First-principles data

With r2SCAN meta-GGA, we obtain for CoRhNiAg [Cmm2] (remark: doubtful: it includes the strain energy of another functional's geometry) a formation energy per atom of 0.29 eV/atom. Calculations on In4Al3As4Bi3 [R3m] with PET-OMAD-S (machine-learned potential) yield a V/N of 29.6 Å3/atom. With DFT-LDA, we obtain for VCrIr6 [P4/mmm] an elastic tensor component C13 of 246.7 GPa, an elastic tensor component C33 of 617.1 GPa, an elastic tensor component C44 of 299.8 GPa, a maximum site-projected spin moment of 1.247 Bohr magnetons, a magnetocrystalline anisotropy energy E_MCA (positive favors an easy axis) of -0.086 meV atom⁻¹ and a volumetric magnetocrystalline anisotropy Kmc (positive for easy axis, negative for easy plane) of -1.037 MJ/m³. With PET-OMat-S (machine-learned potential), we obtain for YLuAu6 [Pmm2] (-0.75% uniaxial strain along [001]) an E(ε) − E(0) of 0.369 meV atom⁻¹ and a uniaxial stress (tension positive) of -0.736 GPa. Experimentally, CuInS2 (chalcopyrite, I-42d) has a refractive index of 2.6. Calculations on CuAu-ordered copper indium sulfide [P-4m2] with HSE06 hybrid DFT yield a strong optical absorption onset E_onset at 10 μm⁻¹ of 2.888 eV, an optical reflectance for 589 nm light of 20.00 %, a n(589 nm) of 2.605, an imaginary refractive index (589 nm) of 0.166, a n(193 nm) of 2.422 and an imaginary refractive index (193 nm) of 1.412. With MACE-MPA-0 (machine-learned potential), we obtain for Fe2PdNi9 [P4/mmm] a lowest zone-center optical phonon frequency (negative if imaginary) of 102.4 1/cm. With HSE06 hybrid DFT, we obtain for half-Heusler ThRhSb a theoretical bandgap energy of 1.22 eV. With r2SCAN meta-GGA, we obtain for Ti3MoSe6 [R-3] a mass per unit volume of 5.752 g/cm³, a mean distance to the closest neighbouring atom of 2.583 Å, a lattice parameter along the a axis of 6.323 Å, a lattice parameter c of 17.84 Å and an average distance from the Ti site to the atoms in its nearest-neighbour shell of 2.626 Å. Calculations on montroydite (mercuric oxide) [Pnma] with PET-OMat-S+D3(BJ) (machine-learned potential) yield a lowest zone-center optical phonon frequency (negative if imaginary) of 40.33 1/cm. With r2SCAN meta-GGA, we obtain for HfWTi3C5 [R3m] a mass per unit volume of 8.824 g/cm³, a mean distance to the closest neighbouring atom of 2.187 Å, a lattice parameter along the a axis of 3.110 Å, a lattice parameter c of 38.14 Å and a ⟨dNN⟩ (Hf site, 6-fold coordination) of 2.263 Å. With SevenNet-0 (machine-learned potential), we obtain for RuVO3 [R-3] an elastic tensor component C11 of 187.1 GPa, an elastic tensor component C12 of 198.1 GPa, an elastic tensor component C13 of 181.1 GPa, an elastic tensor component C33 of 250.4 GPa and an elastic tensor component C44 of 36.50 GPa. With HSE06 hybrid DFT, we obtain for LaZrPd6 [P4/mmm] a theoretical bandgap energy of 0.00 eV.